Simulation summary

RbK2TlI4 (space group P2/m) / vdW-DF-cx / ΔEf: -1.65 eV atom⁻¹